Simulation summary

At the EAM (force field) level, ZrTaCu2 in P4mm ((001) biaxial strain, ε = +3%) shows a strain energy of 9.682 meV per atom and an average in-plane stress (tensile positive) of 3.638 GPa.